First-principles data

crystal & case & method & remark & ε(+1/-1) − E$_{VBM}$ (monoclinic HfO$_{2}$) [eV] \\
\hline
O vacancy with added N near the interface of monoclinic HfO$_{2}$(001) on amorphous SiO$_{2}$ & 0.8 Å into the monoclinic HfO2 from interface 2 & HISS & one site in one model; the same calculation in HSE06 missed its lab check & 3.16 \\